Simulation summary

Q: What does HSE06 give for BaSrLa2N2O2 [R3m] (1 + 1 superlattice)?
A: The calculated band gap is 2.15 eV.

Q: What does HSE03 give for rock-salt ZrC [Fm-3m]?
A: The calculated band gap is 0.00 eV.

Q: What does PBEsol give for YCo2Ge [Cmcm]?
A: The calculated band gap is 0.00 eV.

Task: estimate the PBEsol result for Mo2RuPtSi2 [Pmc21] ((1+1) SL).
Answer: calculated band gap 0.00 eV

Task: estimate the HSE06 result for Ti2Ta2NbWCo2 [P-4m2] (2 + 2 superlattice).
Answer: calculated band gap 0.00 eV

Task: estimate the WC result for Mo2RhNi [Pmmn].
Answer: calculated band gap 0.00 eV

Q: What does LC-ωPBE give for KRbGd2Se2S2 [P2/m] (1 + 1 superlattice)?
A: The calculated band gap is 7.21 eV.

Task: estimate the HSE06 result for MgYCuP2 [P3m1].
Answer: calculated band gap 0.82 eV

Q: What does HSE06 give for PtPdNiAl [Pmmm]?
A: The calculated band gap is 0.00 eV.

Task: estimate the rev-vdW-DF2 result for Ru3As2 [P-3m1].
Answer: calculated band gap 0.00 eV

Q: What does N12-SX give for Nb5RuSiGe [Pmm2] (1 + 1 superlattice)?
A: The calculated band gap is 0.00 eV.

Q: What does r2SCAN give for CrFeCoRu [Pmm2] (4 + 4 superlattice) (remark: doubtful)?
A: The calculated band gap is 0.00 eV.

Task: estimate the HSE06 result for FeCo4ZnGa2 [P4/mmm].
Answer: calculated band gap 0.00 eV

Task: estimate the PBEsol result for In2Ga2AsPSb2 [P2] ((1+1) SL).
Answer: calculated band gap 0.00 eV

In the lab, Zr2Si (tetragonal, I4/mcm) shows a band gap of 0 eV (metallic, no gap).
Q: What does sX-LDA give for Zr2Si [P4/nmm]?
A: The calculated band gap is 0.00 eV.

When AuSn2 (Pbca) is measured, the band gap is 0 eV (a metal, no gap).
Q: What does HSE06 give for AuSn2 [Fm-3m]?
A: The calculated band gap is 0.00 eV.

Q: What does HSE06 give for Ag4InGa [Amm2] (1 + 1 superlattice)?
A: The calculated band gap is 0.00 eV.

Q: What does HSE06 give for WRh2Co [Ama2]?
A: The calculated band gap is 0.00 eV.

Q: What does r2SCAN give for CaCu2Sn2 [C2/m]?
A: The calculated band gap is 0.00 eV.

Q: What does HSE06 give for Pb2Si5Ge5 [P-1] ((2+2) SL)?
A: The calculated band gap is 0.22 eV.

Measurements on Mo2B (I4/mcm) find a band gap of 0 eV (a metal, no gap).
Q: What does HSE06 give for tetragonal Mo2B?
A: The calculated band gap is 0.00 eV.

Q: What does MS-B86bl give for Nb6GeSb [P-4m2] (2 + 2 superlattice)?
A: The calculated band gap is 0.00 eV.

Q: What does N12-SX give for HfTi6In [P-6m2]?
A: The calculated band gap is 0.00 eV.

In the lab, MoGe2 (phase not stated) shows a band gap of 0 eV (metallic, no gap).
Q: What does r²SCAN+SOC give for beta-MoGe2 [I4/mmm]?
A: The calculated band gap is 0.00 eV.

Task: estimate the HSE06 result for SrZn2Bi2 [I4/mmm].
Answer: calculated band gap 0.00 eV

Q: What does PBEsol+DMFT give for Cr3Si-type Mo3Sn?
A: The calculated band gap is 0.00 eV.

Q: What does v2-sregTM give for CoIr2PdGe4 [Pm]?
A: The calculated band gap is 0.00 eV.

Task: estimate the PBEsol+SOC result for FePdNi4 [P-3m1] ((1+1) SL).
Answer: calculated band gap 0.00 eV

Task: estimate the MS2 result for Bi2TaNbO8 [P2] ((1+1) SL).
Answer: calculated band gap 2.45 eV

Task: estimate the HISS result for MgZrCo2Ni2 [P-4m2] ((2+2) SL).
Answer: calculated band gap 0.00 eV

Task: estimate the HSE12 result for ZrTiMo2Mg2C2 [P3m1] ((1+1) SL).
Answer: calculated band gap 0.00 eV

Q: What does PBEsol+DMFT give for ZrNi2Si2 [I4/mmm]?
A: The calculated band gap is 0.00 eV.